amorphous 1:3:6 indium-gallium-zinc oxide, O atom (bonded to 2 Ga and 1 Zn; 3.90 Å from the defect) at interstitial H (charge -1; as a hydroxyl; nearest metals Zn at 2.4 Å, Ga at 2.4 Å, Ga at 2.6 Å, Ga at 2.8 Å and Zn at 3.1 Å) | HSE06 on r²SCAN geometries (remark: such values missed their lab check; a learned potential made the glass; metals trap two of the electrons, and in HSE06 such forms are almost never as stable as charge +1) | C_Q (e²qQ/h) of ¹⁷O: 5.50 MHz
exit-channel complex of the gas-phase NbH2F3 + SiH4 → NbH3F2 + SiH3F ligand exchange, singlet | r²SCAN-D4//ωB97X-D3(BJ) (remark: not checked against measurements) | ΔH_298 with respect to the isolated reactants: -12.9 kJ mol⁻¹
the reaction Al(CH3CH(CH2)CH3)3* + RuCl2(CO)3* → Al(CH3CH(CH2)CH3)3Cl* + RuCl(CO)3* on Al/Ru-terminated RuAl(110) | rev-vdW-DF2 (remark: this method puts whole depositions too far uphill) | reaction energy for separately adsorbed reactants and products: 0.15 eV
niobium incorporated at one Al lattice site 2.9 Å beneath the NiAl(100) surface (Al-terminated) | RPBE on rescaled rev-vdW-DF2 geometries (remark: the same calculation in rev-vdW-DF2 missed its lab check on pure metals) | impurity segregation energy, E(this site) − E(same site type 5.7 Å deep): -0.20 eV
splitting of CH3C(CH)NCHCH* into CH3CCH* and CHCHN* on the (010) face of NiSi terminated by nickel and silicon (b the shortest axis, c the longest) | harmonic transition-state theory on r²SCAN+rVV10//rev-vdW-DF2 (remark: the same calculation in rev-vdW-DF2 missed its lab check on barriers) | log10(kf/s⁻¹) at 200 °C: 0.4 | log10(kf/s⁻¹) at 300 °C: 2.5 | log10(kf/s⁻¹) at 400 °C: 4.0 | log10 of the reverse rate constant in s⁻¹ at 300 °C, per site at unit coverages: 0.1
amorphous 10:1:1 indium-gallium-zinc oxide, O atom (bonded to 3 In; to 4 In without the defect; 1.73 Å from the defect) at an O vacancy (charge 0; the missing O was bonded to 3 In; nearest metals In at 2.1 Å, In at 2.2 Å, In at 2.8 Å, In at 3.6 Å and In at 3.6 Å) | r2SCAN meta-GGA (remark: such values missed their lab check; a learned potential made the glass; it may ionize in a larger cell; includes a lasting rearrangement of the glass) | C_Q (e²qQ/h) of ¹⁷O: 4.83 MHz | asymmetry parameter η of the electric field gradient tensor: 0.17
the aqueous cleavage of the B-N bond of B(NH2)(OH)-NHB(NH2)2 (a cluster model of boron nitride) by HF with H3O⁺, 3 further explicit waters, etchant at 1 mol/L, its parts already together, associative path | PBE0-D3(BJ)/SMD//B3LYP-D4 (remark: this method missed its lab check; probably overstates the barrier, as another protonated group would leave first; rough, as its top isn't a saddle) | effective activation Gibbs energy at 25 °C (maximum rise above the lowest preceding minimum, reactants included): 60.7 kJ mol⁻¹ | log10 of the per-bond transition state theory rate in s⁻¹ at 25 °C with 1 M preformed etchant complex: 2.2
Mg diffusion within the Σ5 symmetric tilt grain boundary with (210) boundary plane and [001] tilt axis in fcc Cu | GGA-PBEsol (remark: the same calculation in r2SCAN missed its lab check) | Q ∥ [001] (incl. any defect formation): 1.39 eV | Q ∥ [1-20] (incl. any defect formation): 1.39 eV
Ge(110) surface with each topmost Ge atom bonded to one H atom, etch step (*Ge)(*GeH)2GeCl + HF(g) → (*Ge)(*GeH)GeClF + *GeH2 (HF breaking the Ge-Ge chain bond), 1.36 nm² cell | HSE06-D3(BJ)//r²SCAN+rVV10 (remark: not checked against measurements) | binding energy of the reactant to the surface (negative if bound): -0.28 eV | ΔE_rxn from isolated reactants to product: 1.08 eV | product energy relative to the separated reactants at the best site found: 1.01 eV
amorphous 4:2:3 indium-gallium-zinc oxide, H atom (neighbours Ga at 1.68 Å (which has 2 O), Zn at 1.91 Å (4 O); nearest O at 2.64 and 2.94 Å) at an O vacancy holding one H (charge 0; as H on metal; the missing O was bonded to 1 In, 1 Ga and 1 Zn; nearest metals Ga at 2.1 Å, Zn at 2.2 Å, In at 2.5 Å, Zn at 3.0 Å and Zn at 3.5 Å) | HSE06 on r²SCAN geometries (remark: not checked against measurements; a learned potential made the glass; it may ionize in a larger cell; this form is never the stable one in HSE06) | isotropic hyperfine constant A_iso of ¹H: 89 MHz | principal hyperfine parameter Aii of ¹H (smallest in magnitude): 85.0 MHz | ¹H hyperfine coupling tensor principal component (intermediate in magnitude): 87.0 MHz | ¹H hyperfine coupling tensor principal component (largest in magnitude): 95.0 MHz
adsorbed 5-atom Mn cluster on hydroxylated monoclinic-phase HfO2(-111) carrying 2.3 terminal and 2.3 bridging OH per nm², unreacted with the surface | rev-vdW-DF2 (remark: the same calculation in r2SCAN+rVV10 missed its lab check; rests on an intact structure that is metastable against reacting with the surface) | heaped or upright minus flat-lying energy difference: -1.11 eV
surface reaction CH3CH(CH3)OH(ad) → CH3CH(CH3)O(ad) + H(ad) on ethylbenzene-modified Ru(0001) (1.3 molecules nm⁻²), 1.59 nm² cell, PhEt: ethylbenzene | r²SCAN+rVV10//rev-vdW-DF2 (remark: the same calculation in rev-vdW-DF2 missed its lab check on clean surfaces' barriers; any barrier to entering the layer is left out) | ETS − E(gas-phase reactant): -0.35 eV
wurtzite AlN with Zn on 16.7% of the cation sites and Ge on 16.7% of the cation sites, stress-free, one quasi-random Al32Zn8Ge8N48 cell, lowest unconstrained path found for polarization reversal in 48 formula units | r²SCAN+rVV10 (remark: not checked against measurements) | ferroelectric switching barrier: 86.9 meV per formula unit
reaction Ni(dmap)2(g) → Ni(s) + Hdmap(g) + CH3N(CH3)CH2C(CH3)O(g), Hdmap: 1-dimethylamino-2-propanol, dmap: 1-dimethylamino-2-propoxide | ωB97M-V with measured sublimation enthalpies (remark: this method missed its lab check) | reaction enthalpy at 298 K: -0.11 eV
amorphous 1:4:1 indium-gallium-zinc oxide, O atom (bonded to 3 Ga; 2.79 Å from the defect) at an O vacancy holding one H (charge +1; as H on metal; the missing O was bonded to 1 In, 1 Ga and 1 Zn; nearest metals Ga at 1.9 Å, In at 2.2 Å, Zn at 2.2 Å, Ga at 3.4 Å and Ga at 3.6 Å) | r2SCAN meta-GGA (remark: not checked against measurements; a learned potential made the glass; without the cell's charged background, about 0.2 eV higher per unit of positive charge; with the core hole its sign may differ) | initial-state O 1s core-level binding energy shift relative to the O average in the defect-free film: 0.07 eV | defect-induced initial-state shift in the O 1s binding energy of the same atom: -0.24 eV
decomposition of surface-bound CH3CH2I to surface-bound CH2CH2I and H on Rh(111) with 3.0 coadsorbed CH2CHCH2 per nm², 1.01 nm² cell | RPBE//rev-vdW-DF2 (remark: the layer rearranges into a higher form than its reference, and a lower one may exist; an adsorbed state may be short-lived) | reverse barrier height, Eb,rev, from products at infinite separation on the surface: 0.57 eV
the gas-phase protolysis PtCl2(CO)2 + CH3SH → Pt(CH3S)Cl(CO)2 + HCl | ωB97X-D3(BJ) | change in entropy from reactants to products at 298 K and 1 bar: -23.4 J/(mol K) | zero-point vibrational energy contribution to the heat of reaction: -3.3 kJ mol⁻¹
additional zinc atom in the amorphous Ni50Ta50 matrix, relaxed from the largest voids, mean over sites | RPBE on r²SCAN geometries (remark: not checked against measurements; a learned potential made the glass) | E_sol vs. bulk Zn: 0.75 eV | E_sol at the saddle point of the easiest hop, referenced to bulk Zn: 1.84 eV
amorphous 2:3:1 indium-gallium-zinc oxide, O atom (neighbours Ga at 1.89 Å (which has 3 O), Ga at 1.98 Å (5 O), Zn at 2.04 Å (4 O), Zn at 2.24 Å (5 O); 3.48 Å from the defect) at an O vacancy holding one H (charge 0; as H on metal; the missing O was bonded to 2 In, 1 Ga and 1 Zn; nearest metals In at 2.0 Å, Zn at 2.2 Å, Ga at 2.4 Å, In at 2.9 Å and Ga at 3.5 Å) | LAK on r²SCAN geometries (remark: a learned potential made the glass; it may ionize in a larger cell; this form is never the stable one in HSE06) | s-projected atomic spin population (PAW sphere): 0.008 electrons | p-projected spin density integrated over the atomic PAW sphere: 0.101 electrons
amorphous 3:2:1 indium-gallium-zinc oxide, O atom (bonded to 2 In and 2 Ga; 3.16 Å from the defect) at an O vacancy (charge 0; the missing O was bonded to 1 In and 2 Ga; nearest metals In at 1.7 Å, Ga at 1.8 Å, Ga at 2.6 Å, Ga at 3.1 Å and In at 3.8 Å) | r2SCAN meta-GGA (remark: such values missed their lab check; a learned potential made the glass) | C_Q (e²qQ/h) of ¹⁷O: -2.23 MHz | asymmetry parameter η of the electric field gradient tensor: 0.53
reaction Al(CH3)3* → Al(CH3)2* + CH3* on Al/Co-terminated CoAl(110) precovered with 6.6 Cl per nm², 0.91 nm² cell | optB88-vdW//rev-vdW-DF2 (remark: this method puts whole depositions too far uphill) | reaction energy for separately adsorbed reactants and products: -0.51 eV
protolysis of Ta(C5H5)(CO)4 with HBr in the gas phase, yielding TaBr(CO)4 + CpH | PW6B95-D3(BJ)//ωB97X-D3(BJ) (remark: the same calculation in ωB97M-V missed its lab check on activation energies) | enthalpy of the singlet transition state relative to the separated reactants at 298 K: 132.9 kJ mol⁻¹
wurtzite GaN (P63mc), Fe on Ga's site next to a vacancy of N, net spin 5 μB at charge +3 and 4 μB at charge +2, in a metastable form at charge +3 | HSE06 + one-dimensional multiphonon theory (remark: one charge would lose its carrier to a band; the repulsion is overstated; depends on where the coupling is taken; such values missed their lab check badly, and real capture can be far faster) | hole capture cross section by direct multiphonon emission at 300 K for the defect in charge state +2: 2e-22 cm² | hole capture cross section by direct multiphonon emission at 450 K for the defect in charge state +2: 4e-21 cm² | nonradiative hole capture coefficient at 300 K, direct multiphonon emission, for a centre initially in charge state +2: 2.1e-15 cm³/s | Ea of the hole-capture cross-section σp(T) around 300 K (initial charge state q = +2): 0.22 eV
second transition state in the aqueous cleavage of the Si-C bond of Si(OSiH3)2(OH)-CH3 (a cluster model of a low-k organosilicate) by OH⁻ with N(CH3)4⁺, 3 further explicit waters, etchant at 1 mol/L, its parts already together, associative path; at this point: Si-C breaks and H transfer | B3LYP-D4/C-PCM | distance between the central Si and the leaving C: 2.709 Å | imaginary frequency (absolute value): 437 cm-1